Compound; Case; Functional; Remark; Result
Ru (0001), bare; "reaction HfCl4 → HfCl3* + Cl* at a full inhibitor layer of isopropanol (bound by iPrOH → C3H7O* + ½ H2; 3.8 per nm²), at a gas pressure of 10 Pa, in a 1.57 nm² simulation cell"; transition-state theory on rev-vdW-DF2//r2SCAN+rVV10; "not checked against measurements; from a constrained structure, not a true saddle; the inhibitors move aside, over an unknown barrier; the top may be a constrained point on the way into the layer; with estimated vibrations"; "log10 of the net rate per site in s⁻¹, ignoring competing reactions (150 °C) -1.8; log10 of the net rate per site in s⁻¹, ignoring competing reactions (250 °C) -1.4; log10 of the net rate per site in s⁻¹, ignoring competing reactions (350 °C) -2.1"
amorphous SiO2 surface with an OH density of 4.1 nm⁻²; reaction O-H* + Mo(MeCp)(CO)2(NO) → O-Mo(CO)2(NO)* + MeCpH (Mo(MeCp)(CO)2(NO) = dicarbonyl(methylcyclopentadienyl)(nitrosyl)molybdenum), at a gas pressure of 10 Pa, in a 1.45 nm² simulation cell; transition-state theory on rev-vdW-DF2//r2SCAN+rVV10; "this method missed its lab check on sticking probabilities; one patch of a glass that a learned potential made; the slab has a lower form"; "log10 of the net rate per site in s⁻¹, ignoring competing reactions (150 °C) -11.1; log10 of the net rate per site in s⁻¹, ignoring competing reactions (250 °C) -9.2; log10 of the net rate per site in s⁻¹, ignoring competing reactions (350 °C) -7.9; log10 of the net rate per site in s⁻¹, ignoring competing reactions (450 °C) -6.9"
amorphous HfO2 surface with an OH density of 6.7 nm⁻²; "reaction O-[C3H9Si]* + HfCp2Cl2 → O-Hf(C5H5)2Cl* + [C3H9Si]Cl (HfCp2Cl2 = dichlorobis(cyclopentadienyl)hafnium) at a full inhibitor layer of (dimethylamino)trimethylsilane (bound by SiMe3(NMe2) + H* → SiC3H9* + C2H7N; 2.5 per nm²), less one molecule per cell,, at a gas pressure of 10 Pa, in a 1.19 nm² simulation cell"; transition-state theory on r2SCAN+rVV10; "not checked against measurements; one patch of a glass that a learned potential made; with estimated vibrations"; "log10 of the net rate per site in s⁻¹, ignoring competing reactions (150 °C) -22.6; log10 of the net rate per site in s⁻¹, ignoring competing reactions (250 °C) -18.4; log10 of the net rate per site in s⁻¹, ignoring competing reactions (350 °C) -15.5"
W (110), bare; "reaction Ru(EtCp)2 → Ru(EtCp)* + EtCp* (Ru(EtCp)2 = bis(ethylcyclopentadienyl)ruthenium) at a full inhibitor layer of acetic acid (bound by AcOH → C2H3O2* + ½ H2; 7.4 per nm²), less one molecule per cell,, at a gas pressure of 10 Pa, in a 1.48 nm² simulation cell"; transition-state theory on optB88-vdW//r2SCAN+rVV10; "not checked against measurements; from a constrained structure, not a true saddle; the final products' energy is unknown; the inhibitors move aside, over an unknown barrier; with estimated vibrations"; "log10 of the net rate per site in s⁻¹, ignoring competing reactions (150 °C) -106.2; log10 of the net rate per site in s⁻¹, ignoring competing reactions (250 °C) -86.2; log10 of the net rate per site in s⁻¹, ignoring competing reactions (350 °C) -72.7"
amorphous Si3N4 with 4.3 NH2 and 4.3 NH per nm²; "reaction N-H* + MoO2Cl2 → N-MoO2Cl* + HCl at a full inhibitor layer of HCOOH (bound by HCOOH + NH2* → CHO2* + NH3; 4.3 per nm²), less one molecule per cell,, 1.16 nm² cell, gas at 10 Pa"; transition-state theory on ωB97M-V//r2SCAN+rVV10; "not checked against measurements; its edge-sharing tetrahedra may be unusually reactive; one patch of a glass that a learned potential made; the slab has a lower form; with estimated vibrations"; "log10 of the net rate per site in s⁻¹, ignoring competing reactions (250 °C) -1.6; log10 of the net rate per site in s⁻¹, ignoring competing reactions (400 °C) -1.1; log10 of the net rate per site in s⁻¹, ignoring competing reactions (550 °C) -0.9"
bare TiN(100) slab; "reaction [C2HN3]H* + RuO4 → [C2HN3]ORuO2(OH)* at a full inhibitor layer of 1,2,4-triazole (bound by triazole → C2H2N3* + ½ H2; 5.6 per nm²), at a gas pressure of 10 Pa, in a 1.78 nm² simulation cell"; transition-state theory on optB88-vdW//r2SCAN+rVV10; "not checked against measurements; with estimated vibrations"; "log10 of the net rate per site in s⁻¹, ignoring competing reactions (150 °C) -12.9; log10 of the net rate per site in s⁻¹, ignoring competing reactions (250 °C) -10.4; log10 of the net rate per site in s⁻¹, ignoring competing reactions (350 °C) -8.7"